Formula	Functional	Remark	Reaction energy (each species adsorbed separately) [eV]
reaction Mo(CH2CHCH2)(Cp)* → Mo(CH2CHCH2)* + (Cp)* on Mo(111)	rev-vdW-DF2	this method puts whole depositions too far uphill	-0.33